When PbHfO3 [R3m] is calculated with hybrid DFT (HSE06) (remark: doubtful: two programs disagree under PBEsol), the shortest Pb–X distance (X in the first shell) is 2.432 Å and the maximum first-shell Pb–neighbour separation r_max is 2.432 Å.
When Sn2Pb2S2TeSe [Pm] is calculated with r2SCAN+rVV10, the shortest Pb–X distance (X in the first shell) is 2.859 Å and the maximum first-shell Pb–neighbour separation r_max is 3.635 Å.